Calculations on the reaction Al(hfac)(CH3)2* → Al(hfac)(CH3)* + CH3* on Ru(0001) (hfac: hexafluoroacetylacetonate) with RPBE//rev-vdW-DF2 (remark: this method puts whole depositions too far uphill) yield a ΔE_rxn (species adsorbed separately) of -0.84 eV. With r2SCAN+rVV10//rev-vdW-DF2, we obtain for the reaction Mo(CH2CHCHCH2)(CH2CHCCH2)* → Mo(CH2CHCHCH2)* + CH2CHCCH2* on Mo(110) (remark: this method puts whole depositions too far uphill) a ΔE_rxn (species adsorbed separately) of -0.39 eV.